1. GaP(110) (clean surface), reaction Ga(C2H5)3(g) → Ga(C2H5)2* + C2H5* (dissociative adsorption; Ga(C2H5)2 goes to the P atom and C2H5 to the Ga atom) at two bonded surface atoms (bare Ga and bare P), cell area 1.25 nm²: r2SCAN+rVV10 (remark: this method missed its lab check on barriers; no saddle was found; the barrier from the intact adsorbed state is unknown) forward activation energy Ea (from the initial state) 0.00 eV